Compound; Symmetry; System; Theory; Remark; Result
interstitial O near the a-HfO2/a-InGa3Zn2O8 interface; -; interface 1, 0.3 Å into a-InGa3Zn2O8, charge +1: bonded to 1 O + 2 Zn, charge -2: bonded to 2 Hf + 2 Zn; DFT-HSE06; "one site in one model; a metastable level; the glass itself may hold the carrier; includes a wider rearrangement of the stack; this method missed its lab check; includes rebonding"; mass-weighted displacement ΔQ between the charge states (0/-1) 38.4 amu^½ Å
interstitial H near the interface of HfO2 on Si(001); -; 0.1 Å into the amorphous HfO2 from interface 2, the lower (001) face of Si against HfO2, bonded to 1 O at charge +1, bonded to 1 H at charge -1; DFT-HSE06; "one site in one model; the defect moves or rebonds away from this site; its depth differs with its charge; this method missed its lab check; includes rebonding"; mass-weighted displacement ΔQ between the charge states (+1/-1) 11.4 amu^½ Å
α-Al2O3; R-3c; La on Al's site next to a vacancy of O, net spin 1 μB at charge -1 and 0 μB at charge -2; DFT-r2SCAN; "the spin is unsure; one charge would lose its carrier to a band"; "mass-weighted displacement ΔQ between the charge states (-1/-2) 1.61 amu^½ Å; largest displacement of an atom between the charge states (-1/-2) 0.13 Å"
wurtzite ZnO; P63mc; As on O's site, net spin 1 μB at charge 0 and 0 μB at charge -1; DFT-r2SCAN; -; "mass-weighted displacement ΔQ between the charge states (0/-1) 2.43 amu^½ Å; largest displacement of an atom between the charge states (0/-1) 0.12 Å"
cubic Y2O3; -; substitutional Sb impurity at the Y site (Sb_Y), 6-fold O-coordinated Y site, mean distance 2.28 Å, total magnetic moment 0 μB for q = 0 and 1 μB for q = -1, metastable configuration for q = 0; DFT-r2SCAN; one charge is never the lowest (negative U); "mass-weighted displacement ΔQ between the charge states (0/-1) 6.05 amu^½ Å; largest displacement of an atom between the charge states (0/-1) 0.62 Å"
antiferrodistortive TiSrO3; -; substitutional Ag impurity at the Ti site (Ag_Ti), total magnetic moment 1 μB for q = -2 and 0 μB for q = -3; DD-r2SCAN; "depends on the cell's size; may include a distortion of the host itself"; "mass-weighted displacement ΔQ between the charge states (-2/-3) 4.06 amu^½ Å; largest displacement of an atom between the charge states (-2/-3) 0.30 Å"
V_O near the a-HfO2/a-Al2O3 interface; -; layer: amorphous Al2O3, distance from interface 1: 0.1 Å, bonded atoms: 1 Al + 2 Hf; DFT-HSE06; "one site in one model; the glass itself may hold the carrier; the defect moves or rebonds away from this site; a lower structure may be missing; this method missed its lab check; includes rebonding"; mass-weighted displacement ΔQ between the charge states (+2/-1) 16.3 amu^½ Å
m-HfO2; -; substitutional C impurity at the O site complexed with a substitutional Sn impurity at the Hf site (C_O–Sn_Hf), 3-fold Hf-coordinated O site, mean distance 2.08 Å, total magnetic moment 0 μB for q = +2 and 1 μB for q = +1, metastable configuration for q = +1; DFT-HSE06; "it has rearranged away from the named sites; one charge is never the lowest (negative U)"; "mass-weighted displacement ΔQ between the charge states (+2/+1) 4.02 amu^½ Å; largest displacement of an atom between the charge states (+2/+1) 0.40 Å"
monoclinic ZrO2; -; native Zr interstitial (Zr_i), total magnetic moment 1 μB for q = +3 and 0 μB for q = +2; DD-r2SCAN; -; "mass-weighted displacement ΔQ between the charge states (+3/+2) 2.20 amu^½ Å; largest displacement of an atom between the charge states (+3/+2) 0.15 Å"
Si; -; substitutional Sb complexed with a native Si interstitial (Sb_Si–Si_i), M_tot = 0 μ_B at q = +3, M_tot = 1 μ_B at q = +2, metastable state at q = +2; DFT-r2SCAN; the pair isn't bound at some charges; "mass-weighted displacement ΔQ between the charge states (+3/+2) 2.75 amu^½ Å; largest displacement of an atom between the charge states (+3/+2) 0.47 Å"
CaF2; Fm-3m; Y on Ca's site, net spin 1 μB at charge 0 and 0 μB at charge -1, in a metastable form at charge -1; DFT-r2SCAN; "one charge is never the lowest (negative U); one charge would lose its carrier to a band"; "mass-weighted displacement ΔQ between the charge states (0/-1) 2.22 amu^½ Å; largest displacement of an atom between the charge states (0/-1) 0.11 Å"
H interstitial adjacent to the In-terminated InP(001)/Al2O3 interface; -; 1.5 Å into the InP from interface 2, the lower cation-terminated (001) face of InP against Al2O3, bonded to 1 P at charge +1, bonded to 2 In at charge -1; DFT-HSE06; "one site in one model; one charge is only metastable; this method missed its lab check; includes rebonding"; mass-weighted displacement ΔQ between the charge states (+1/-1) 15.9 amu^½ Å
ordered Hf0.5Zr0.5O2; Pc, no. 7; N at an interstitial site (N_i), total magnetic moment 0 μB for q = +1 and 1 μB for q = 0; HISS; -; "mass-weighted displacement ΔQ between the charge states (+1/0) 4.93 amu^½ Å; largest displacement of an atom between the charge states (+1/0) 0.65 Å"
c-In2O3; -; substitutional Hf impurity at the In site complexed with a missing O atom (Hf_In–v_O), at the In site with 6 O neighbors (average distance 2.19 Å), spin moment 1 μB in the +2 charge state and 0 μB in the +1 charge state; HISS; the pair isn't bound at some charges; "mass-weighted displacement ΔQ between the charge states (+2/+1) 3.89 amu^½ Å; largest displacement of an atom between the charge states (+2/+1) 0.25 Å"
GaAs; -; substitutional C impurity at the As site complexed with a missing As atom (C_As–v_As), total magnetic moment 1 μB for q = +1 and 0 μB for q = 0; DFT-r2SCAN; "one charge is never the lowest (negative U); one charge would lose its carrier to a band"; "mass-weighted displacement ΔQ between the charge states (+1/0) 9.06 amu^½ Å; largest displacement of an atom between the charge states (+1/0) 0.76 Å"
zinc-blende InP; F-43m; In on P's site, net spin 2 μB at charge +2 and 3 μB at charge +1; HISS; the spin is unsure; "mass-weighted displacement ΔQ between the charge states (+2/+1) 5.07 amu^½ Å; largest displacement of an atom between the charge states (+2/+1) 0.33 Å"
interstitial hydrogen near the interfaces of a HfO2/SiO2 bilayer dielectric on Si(001); -; amorphous SiO2 side, 1.3 Å from Si/SiO2 interface 1 at the upper Si(001) face, +1 charge state bonded to 1 Si, -1 state to 1 Si; DFT-HSE06; "one site in one model; its rebonding leaves an atom further out short of a bond; not converged with the cell's size; this method missed its lab check; includes rebonding"; mass-weighted displacement ΔQ between the charge states (+1/-1) 18.6 amu^½ Å
anatase (TiO2); -; substitutional Fe impurity at the Ti site (Fe_Ti), total magnetic moment 4 μB for q = +2 and 3 μB for q = +1; DD-r2SCAN; "the same atoms are lower as another defect; the spin is unsure"; "mass-weighted displacement ΔQ between the charge states (+2/+1) 2.20 amu^½ Å; largest displacement of an atom between the charge states (+2/+1) 0.22 Å"
cubic BN; -; missing N atom (v_N), total magnetic moment 1 μB for q = +2 and 0 μB for q = +1; DFT-r2SCAN; -; "mass-weighted displacement ΔQ between the charge states (+2/+1) 0.98 amu^½ Å; largest displacement of an atom between the charge states (+2/+1) 0.14 Å"
β-SiC; -; substitutional Cu impurity at the Si site (Cu_Si), total magnetic moment 3 μB for q = 0 and 2 μB for q = -1; DFT-r2SCAN; the spin is unsure; "mass-weighted displacement ΔQ between the charge states (0/-1) 0.77 amu^½ Å; largest displacement of an atom between the charge states (0/-1) 0.06 Å"
zircon-type HfSiO4; -; substitutional Sb impurity at the Hf site (Sb_Hf), total magnetic moment 0 μB for q = +1 and 1 μB for q = 0; HISS; one charge is never the lowest (negative U); "mass-weighted displacement ΔQ between the charge states (+1/0) 1.87 amu^½ Å; largest displacement of an atom between the charge states (+1/0) 0.12 Å"
cubic diamond (C); -; Be–vacancy pair (Be_C–v_C), total magnetic moment 1 μB for q = +1 and 0 μB for q = 0; DFT-r2SCAN; one charge would lose its carrier to a band; "mass-weighted displacement ΔQ between the charge states (+1/0) 0.44 amu^½ Å; largest displacement of an atom between the charge states (+1/0) 0.06 Å"
phosphorus in place of silicon close to where SiO2 meets the polar surfaces of the 4H polytype of SiC; -; 1.4 Å from the SiO2/4H-SiC(000-1) interface (C face, interface 2), on the SiC side, site bonded to 4 C; DFT-HSE06; "one site in one model; one charge is only metastable; this method missed its lab check; includes rebonding"; mass-weighted displacement ΔQ between the charge states (+1/-1) 4.3 amu^½ Å
zinc-blende ZnS; F-43m, no. 216; H at an interstitial site (H_i), total magnetic moment 1 μB for q = 0 and 0 μB for q = -1; DFT-r2SCAN; one charge is never the lowest (negative U); "mass-weighted displacement ΔQ between the charge states (0/-1) 5.84 amu^½ Å; largest displacement of an atom between the charge states (0/-1) 0.45 Å"